CsGdO2 (No. 166) was studied in r²SCAN, where its highest spin moment in any atom-centred sphere equals 6.87 Bohr magnetons. In2Pa2S5 (No. 64) was studied in r²SCAN+rVV10, where its volume equals 24.4 Å3/atom. Co2MnGe (No. 123) was studied in r²SCAN, where its position of the reflectivity dip equals 570 nm and its dip reflectivity R_dip equals 47 %. Within HSE, Li4ZnSeO6 (C2) is found to have a calculated energy band gap of 4.20 eV. Within r²SCAN+rVV10 shifted to the HSE06 gap, RbBiSnS3 (P21/m) is found to have a long-wavelength refractive index of 2.70, an optical dielectric constant of 7.29, a refractive index at 589 nm of 3.06, an optical anisotropy Δn in the long-wavelength limit of 0.139, an optical birefringence at 589 nm of 0.187 and an energy at which direct absorption first reaches 1 per micrometre of 2.22 eV. Within r²SCAN, Sc4RuCu2Zn (No. 166) is found to have a position of the reflectivity dip of 650 nm and a dip reflectivity R_dip of 42 %. CdNiGe2O6 (No. 15) was studied in HSE, where its calculated direct gap E_g^dir equals 3.34 eV. Within r²SCAN, Ca3Zn8Ga (R3m) is found to have a volume of 18.6 Å3/atom.